Simulation summary

Ta at an interstitial site (Taᵢ) in CuAu-ordered Ga₀.₅Al₀.₅As (space group P4̄m2) (alloy with ordered site occupancies) was studied in HSE06, where its nearest-neighbour distance dNN of Ta (neighbour: Ga), charge +2 equals 2.66 Å, its nearest-neighbour distance dNN of Ta (neighbour: Ga), charge +1 equals 2.58 Å and its nearest-neighbour distance dNN of Ta (neighbour: Ga), charge 0 equals 2.54 Å.